First-principles data

| compound | space group | method | result |
|---|---|---|---|
| MgAs2Te2Se2 | R-3m, rhombohedral | vdW-DF-cx | mass per unit volume 5.59 g/cm3; energy relative to the most stable decomposition products 31 meV atom⁻¹ |
| BeP2 | P21/c, monoclinic | HSE06 | magnetic moment 0.0 μB per atom |
| TiTaN2 | P4/mmm, tetragonal | r2SCAN | square root of the Fermi-surface average of v_F² 9.20 10⁵ m/s; plasma frequency along the a axis 9.65 eV; plasma frequency for light polarized along b 9.65 eV; ω_p (E ∥ c) 9.42 eV |
| BeGeN2 | P-4m2, tetragonal | HSE06 | magnetic moment 0.0 μB per atom |
| Hf3Si | Pm-3n | r²SCAN, harmonic | lowest zone-centre optical mode frequency calculated with r2SCAN (negative if imaginary) 78 1/cm; highest Γ-point phonon frequency without LO-TO splitting (r2SCAN) 222 1/cm; r2SCAN frequency of the softest cell-doubling mode (imaginary shown as negative) 48 1/cm; frequency of the most unstable phonon mode from r2SCAN (negative, or 0 if all modes are stable) 0 1/cm; maximum phonon frequency (r2SCAN) 224 1/cm; average phonon frequency ⟨ω⟩ calculated with r2SCAN 128 1/cm |
| V3Co2PN | P3m1 | r2SCAN | bulk modulus B_0 170 GPa |
| Tl12Ti5O16 | I23, cubic | r2SCAN | V/N 24 Å3/atom |
| CsMgBr3(1 1 0) slab | Pm-3m, cubic | r2SCAN | specific surface energy 0.2 J m⁻² |